DFT results

LDA on r²SCAN+rVV10 geometries gives the 6-cation-layer brookite TiO2(100) slab in vacuum (hkl for a 9.2 × 5.4 × 5.1 Å cell, ε_biax = +2%, bare) (remark: not checked against measurements; these methods wrongly put other TiO2 phases below rutile) an energy relative to the bulk rutile (P42/mnm) phase without strain of 323.3 meV per cation and an energy of the equally strained crystal that it was cut from relative to the bulk rutile (P42/mnm) phase without strain of 9.7 meV per cation.